Calculated properties

compound, space group, system, functional, remark, C–Si nearest-neighbour bond length for charge +2 [angstrom], C–Si nearest-neighbour bond length for charge -2 [angstrom]
β-MoSi2, P6_222, C_i defect, DD-RSH-CAM, this charge state isn't settled, 1.75, 1.79